First-principles data

When the In₀.₂₅Ga₀.₇₅P₀.₃₁₂₅Sb₀.₆₈₇₅/indium arsenide heterojunction, (001) orientation, at the in-plane lattice constant of GaSb is calculated with HSE06 + SOC, the barrier height for electrons going from In₀.₂₅Ga₀.₇₅P₀.₃₁₂₅Sb₀.₆₈₇₅ to InAs is -0.654 eV and the calculated E_g(In₀.₂₅Ga₀.₇₅P₀.₃₁₂₅Sb₀.₆₈₇₅) is 0.453 eV.

We ran r2SCAN + SOC on SrFeRuGe2 in I-4m2 and found that its iron orbital moment m_orb for S ∥ c is 0.061 μB and its ruthenium orbital moment m_orb for S ∥ c is -0.015 μB.

When tetragonal MnRh₂Pt in I4̄m2 is calculated with r2SCAN, the electric field gradient V_zz at Pt is 3.01 ×10²¹ V/m² and the (V_xx − V_yy)/V_zz at the Pt site is 0.00.

We ran r2SCAN with HSE06 band edges on a Ti₂In₅/InGaAs₂(001) stack (remark: this method failed its lab check) and found that its n-type barrier height is -0.14 eV.